First-principles data

Crystal & Theory & Remark & Interatomic distance R(Y-Si) of the newly created bond in the first product [angstrom] & Mayer bond order between the newly bonded Y and Si atoms in the first product & Hirshfeld charge q(Y) in the first product [e] \\
\hline
gas-phase silyl group transfer between YCl3 and SiH2Cl2 producing Y(SiHCl2)Cl2 and HCl & ωB97X-D3(BJ) & a species has a lower isomer; an atom bridges the metal and another atom in the product & 2.79 & 0.62 & 0.68 \\